Calculated properties

At the DD-PBE0 on HSE06 geometries level, the sulfur–zirconium complex (SO–ZrHf) in monoclinic hafnium oxide (charge +1, spin 1/2, on the O site with 3 Hf at a mean 2.08 Å, about C1 symmetry, nucleus: O with 3 Hf at 2.16 to 2.27 Å and 1 Zr at 2.23 Å, 2.82 Å from the atom with the most spin) (remark: this charge is never the stable one) shows a ¹⁷O Fermi contact term of -17.0 MHz, an anisotropic part b of the ¹⁷O hyperfine interaction (A∥ = a_iso + 2b) of -7.72 MHz, a nuclear quadrupole coupling constant of ¹⁷O of -0.54 MHz and a Voronoi spin population of the atom of 0.051 electrons.